Cu in Fm-3m, solute Ge on the (100) surface, unreconstructed, with the step along [011], on the vicinal (9 -1 1) surface with terraces 11.4 Å wide, one Ge per 7.6 Å of step by r2SCAN+rVV10 on rescaled PBEsol geometries (remark: this method missed its lab check) → energetic preference for the best step site over the best terrace site (positive for accumulation at steps) 0.19 eV, step energy change Δβ per unit length (Ge moved from terrace to step) -26 meV/Å, log10 of the step-to-terrace site occupancy ratio (most stable site of each, dilute Boltzmann estimate at 25 °C) 3.3, log10 of the step-to-terrace site occupancy ratio (most stable site of each, dilute Boltzmann estimate at 200 °C) 2.1, log10 of the step-to-terrace site occupancy ratio (most stable site of each, dilute Boltzmann estimate at 400 °C) 1.4
Al1 Ni1 in Pm$\bar{3}$m, H adatom on the (110) surface, non-reconstructed (5 4 $\bar{1}$) slab, steps ∥ [1$\bar{1}$1], 10.5 Å terraces, 9.9 Å of step per H atom by r2SCAN+rVV10 on rescaled PBEsol geometries (remark: this method missed its lab check) → energetic preference for the best step site over the best terrace site (positive for accumulation at steps) 0.09 eV, step energy change Δβ per unit length (H moved from terrace to step) -9 meV/Å, log10 of the step-to-terrace site occupancy ratio (most stable site of each, dilute Boltzmann estimate at 25 °C) 1.5, log10 of the step-to-terrace site occupancy ratio (most stable site of each, dilute Boltzmann estimate at 200 °C) 1.0, log10 of the step-to-terrace site occupancy ratio (most stable site of each, dilute Boltzmann estimate at 400 °C) 0.7